| formula | case | functional | shortest nonbonded H···C distance between adsorbate H and surface C [Å] | largest adsorption-induced change in Cl-H bond length [Å] |
|---|---|---|---|---|
| HCl adsorbed on graphite(0001) | coverage 0.77 per nm², intact | r2SCAN+rVV10 | 2.41 | 0.007 |